Calculated properties

Compound & Symmetry & System & Method & Remark & Isotropic ¹⁴N hyperfine coupling a [MHz] & Axial ¹⁴N hyperfine coupling b (A∥ = a + 2b) [MHz] & Quadrupole coupling eQVzz/h of ¹⁴N [MHz] & Net spin on the atom (in its Voronoi cell) [electrons] \\
\hline
wurtzite GaN & P63mc & Mn on Ga's site next to interstitial N, charge 0, spin 5/2, about C1 symmetry, nucleus: N with 1 N at 1.30 Å, 2 Ga at 1.96 to 1.98 Å and 1 Mn at 2.01 Å, part of the defect, 2.01 Å from the atom with the most spin & DD-PBE0 on HSE06 geometries & a state with opposed spins is lower; not HSE06's ground state & 0.44 & 2.84 & -1.92 & 0.144 \\